Calculated properties

Task: estimate the r²SCAN+rVV10+SOC result for Ba₃Pb₂S₆Sn [C2].
Answer: V/N 29.6 Å³/atom

Task: estimate the evGW0@r²SCAN result for Rb2TlI3 [Immm].
Answer: calculated band-gap energy 5.67 eV

Q: What does rVV10 give for Al₂STe [C2/m]?
A: The V/N is 27.2 Å³/atom.

Task: estimate the PET-OMat-S (machine-learned potential) result for AsBa₄P₁₁ [P1] (remark: without LO-TO splitting).
Answer: ω_max(Γ) 435 cm-1

Q: What does r2SCAN give for HgMg₃Pb₂S₆ [P3m1] (remark: doubtful)?
A: The electron band mass is 0.30 m₀.

Task: estimate the PET-OMAD-S (machine-learned potential) result for Ca₂LiNTe [P4/mmm].
Answer: formation energy from the elements -1.17 eV/atom

Task: estimate the LDA result for Ag2InGaS4 [I-42m].
Answer: formation energy from the elements -0.61 eV/atom

Task: estimate the PET-OMAD-S (machine-learned potential) result for Al₂As₃BiIn₂ [Amm2].
Answer: V/N 27.5 Å³/atom

Task: estimate the PBEsol result for Mg₂Se₃Sr [Immm].
Answer: S-wave velocity of the polycrystalline material 2.570 km/s and ΘD (elastic) 297.3 K

Task: estimate the r2SCAN result for BeMg2O3 [Imm2] (remark: without LO-TO splitting).
Answer: ω_max(Γ) 732 cm-1

Q: What does HSE12s give for Co₂NbRu [P4/mmm] (fixed VRuCo₂ cell)?
A: The N(E) within ~0.2 eV of EF is 0.291 states/eV per atom, the spin polarisation in the vicinity of the Fermi level is -47.99 % and the maximum site-projected spin moment is 1.818 μB.

Task: estimate the r2SCAN result for NTi₂ [P-3m1] (fixed Hf₂N cell).
Answer: calculated band-gap energy 0.00 eV

Task: estimate the PET-OMat-S (machine-learned potential) result for AlCl₂F₂K [P4/mmm].
Answer: bulk modulus B 51 GPa

Q: What does MACE-MPA-0 (machine-learned potential) give for MoPt₃ [I4/mmm]?
A: The lowest optical phonon frequency at Γ (imaginary shown as negative) is 98.69 cm-1.

Task: estimate the r2SCAN result for Pt₃Si₂SnTi₃ [Imm2].
Answer: harmonic mean of the directional hole effective masses 0.726 m₀

Q: What does LDA give for ZrPt2S5Se [P3m1] (on the lattice of TiPt2S5Se)?
A: The calculated band-gap energy is 0.00 eV.

Task: estimate the PBEsol result for Ga₂SnTe₄ [C2/m].
Answer: ΘD (elastic) 141.7 K

Q: What does vdW-DF-cx give for GeMn₂S₄ [I-42m]?
A: The calculated minimum direct energy gap is 1.293 eV.

Task: estimate the r2SCAN result for CdZn4Se4Te [R3m] (-0.8% biaxial strain in the (11-20) plane) (remark: without LO-TO splitting).
Answer: ω_max(Γ) 236 cm-1

Task: estimate the revTPSS result for As₄BeCdSn₂ [I-42m] (remark: doubtful: it includes the strain energy of another functional's geometry).
Answer: formation energy from the elements -0.12 eV/atom

Q: What does EV93 give for Ag2ZnSnS2Se2 [Fmm2]?
A: The calculated minimum direct energy gap is 0.406 eV.

Q: What does PBEsol+SOC give for cubic perovskite BaSiO3 [Pm-3m]?
A: The harmonic mean of the directional hole effective masses is 0.573 m₀.

Q: What does PBEsol give for C₃SiTiV [P3m1]?
A: The N(E) within ~0.2 eV of EF is 0.430 states/eV per atom.

Q: What does optB86b-vdW give for Rb2BaThSe4 [P2/m]?
A: The V/N is 35.0 Å³/atom.

Q: What does LDA give for Ga₆NPSb₄ [Pmm2]?
A: The N(E) within ~0.4 eV of EF is 0.112 states/eV per atom.

Task: estimate the r2SCAN result for HgPd₃ [I4/mmm].
Answer: density 13.39 g/cc, mean nearest-neighbor separation 2.835 angstrom, cell length a 4.011 angstrom, lattice parameter c 8.014 angstrom and Hg-site bond length averaged over the 12 nearest neighbours 2.835 angstrom

Q: What does PBEsol give for Si₂Sn [Imma] (-2.25% (001) biaxial strain)?
A: The N(E) within ~0.2 eV of EF is 0.187 states/eV per atom, the energy relative to the unstrained structure is 7.655 meV atom⁻¹ and the average in-plane normal stress (+ tensile, − compressive) is -2.174 GPa.

Q: What does HSE06 give for Cl₆Cs₂HgPb [Fm-3m]?
A: The formation energy from the elements is -1.44 eV/atom.

Q: What does r2SCAN give for SrGeF6 [Fm-3m]?
A: The electron band mass is 0.65 m₀.

Task: estimate the WC result for CaPtBi2 [P-6m2] (remark: doubtful: it includes the strain energy of another functional's geometry).
Answer: energy relative to the composition-weighted average of CaBi and PtBi in their P63/mmc forms 163.9 meV atom⁻¹

Q: What does r2SCAN give for AlSiY [P4/nmm]?
A: The formation energy from the elements is -0.55 eV/atom.

Task: estimate the LDA result for Al₂InSn [Fm-3m] (remark: doubtful).
Answer: N(E) within ~0.2 eV of EF 0.437 states/eV per atom and average electron speed at the Fermi level 12.26 10⁵ m/s